Compound; Symmetry; Case; Theory; Remark; Result
Zr3Ru12AlC4; P4/mmm; (100) surface; r²SCAN; on the ZrRu2Al side of (100), next to Ru and Zr; "r2SCAN E_act for N2_ads dissociation 1.92 eV; transition-state (TS) energy for N2 splitting at the r2SCAN level -0.23 eV; adsorption energy ΔE_ads of N2 dissociated into neighboring fragments, calculated with r2SCAN -0.76 eV"
MnIr3; P63/mmc; (0001) slab; r²SCAN; on (0001), next to Ir and Mn; "r2SCAN E_act for N2_ads dissociation 2.24 eV; dissociative adsorption barrier of gas-phase N2 (r2SCAN) 1.51 eV; adsorption energy ΔE_ads of N2 dissociated into neighboring fragments, calculated with r2SCAN -0.83 eV; transition-state (TS) energy for N2 splitting at the r2SCAN level 1.510 eV"